First-principles data

crystal & system & method & remark & result \\
\hline
an isolated pair of neutral Au and Tl atoms & lowest electronic state found, head-on collision, by centre-of-mass energy & scalar-relativistic r2SCAN & not checked against measurements; lacks spin-orbit coupling, which matters here & turning-point distance for a collision energy of 1 eV 2.033 Å; turning-point distance for a collision energy of 3 eV 1.955 Å; turning-point distance for a collision energy of 10 eV 1.797 Å; turning-point distance for a collision energy of 30 eV 1.590 Å; turning-point distance for a collision energy of 100 eV 1.316 Å \\
F-terminated Si(100)-(2×1) (one F per dimer atom) & one impact of a neutral 15 eV Ar atom, incident along the normal, on a line that passes 1.31 Å from Si 2.5 Å below the top and 0.63 Å from Si 3.9 Å below the top, slab at 0 K, depths below the host's highest atom, negative above it & r2SCAN molecular dynamics & one trajectory, not a mean & nearest-neighbor distance d$_{NN}$ of the projectile at 265.6 fs 3.38 Å \\
cyclo[CH(O)CHCH$_{2}$CH$_{2}$CHCH]* + * → cyclo[CH(O)CHCH$_{2}$CHCHCH]* + H* over Rh(211) & - & harmonic transition-state theory on RPBE//rev-vdW-DF2 & - & log10 of the rate constant of the forward reaction in s⁻¹ at 200 °C 6.6; log10 of the rate constant of the forward reaction in s⁻¹ at 300 °C 7.7; log10 of the rate constant of the forward reaction in s⁻¹ at 400 °C 8.4; 300 °C reverse rate constant per site at unit coverages, log10(k/s⁻¹) 3.0 \\
octafluorocyclobutane adsorbed on a free monolayer of WSe2 & coverage 0.66 × 10¹⁴ cm⁻², molecular state & r2SCAN+rVV10 & - & smallest interatomic distance between non-bonded adsorbate F and surface Se atoms 3.35 Å \\
dissociative electron attachment to gas-phase NiHI yielding I⁻ and NiH & - & B2GP-PLYP-D3(BJ)//ωB97X-D3(BJ) & not checked against measurements; spin-contaminated & thermochemical threshold at 0 K -0.33 eV \\
3C-SiC & niobium incorporated on the carbon sublattice ($\mathrm{Nb_{C}}$), charge state +3, off-site Nb (interstitial–vacancy-like), free-carrier scattering neglected, defect concentration 1×10²⁰ cm⁻³ & HSE06 (partly with r2SCAN force constants) + T-matrix and Boltzmann transport & the same calculation in r2SCAN missed its lab check on dopants that give free carriers; the defect's scattering is probably a little low; may not be converged in the phonon mesh & κ$_{L}$ (300 K, defect IFC perturbation only) 202 W/m·K \\
bare Cu(111) & ordered monolayer of the thiol C7H8S (R-SH → RS* + ½ H2, R = benzyl), 5.21 molecules per nm², 2 per cell & BEEF-vdW on rev-vdW-DF2 geometries & this kind of calculation missed its lab check; without the metal adatoms that real thiolates bind; such changes were mostly too negative & WF shift vs. uncoated substrate -1.13 eV \\
SiO(ads) → O(ads) + Si(ads) on IrSi(011) (Si termination, cell axes b < a < c) & - & harmonic transition-state theory on r2SCAN+rVV10//rev-vdW-DF2 & the same calculation in rev-vdW-DF2 missed its lab check on barriers & log10 of the rate constant of the forward reaction in s⁻¹ at 200 °C -4.3; log10 of the rate constant of the forward reaction in s⁻¹ at 300 °C -1.3; log10 of the rate constant of the forward reaction in s⁻¹ at 400 °C 0.8; 300 °C reverse rate constant per site at unit coverages, log10(k/s⁻¹) 10.4; log10 of the reactive sticking probability at 300 °C 0.0 \\
the gas-phase dissociation OCH2CF3 → CF3CH2 + O & parent molecule: 2,2,2-trifluoroethoxyl radical & CCSD(T)//ωB97X-D3(BJ) & not checked against measurements & energy required to break the bond at T = 0 K 3.81 eV \\
m-ZrO$_{2}$ & silicon–oxygen complex ($\mathrm{Si_{Zr}}$–$\mathrm{O_{i}}$), charge 0, atom: O with 1 O at 1.46 Å, 1 Si at 1.75 Å and 1 Zr at 2.44 Å, part of the defect & r2SCAN ΔSCF & such values missed their lab check & O 1s core-level binding energy shift relative to the average over O sites in the perfect crystal 2.15 eV; initial-state O 1s binding-energy shift with respect to the O site average in the pristine crystal 1.79 eV; core-hole screening component of the O 1s XPS chemical shift with respect to the mean over oxygen sites in the defect-free crystal 0.36 eV \\
gas-phase dissociative ionization e⁻ + SbMe3 → SbMe2⁺ + CH3 + 2 e⁻ & - & r2SCAN-D4//ωB97X-D3(BJ) & not checked against measurements & thermochemical threshold at 0 K 9.89 eV \\
indium gallium oxide (amorphous, 1 In per 1 Ga) & O atom (bonded to 2 In and 1 Ga at 1.82 to 2.21 Å), defect-free, melt-quenched sample 4 & r2SCAN with semicore states & such values missed their lab check; a learned potential made the glass & C_Q(¹⁷O) 3.92 MHz \\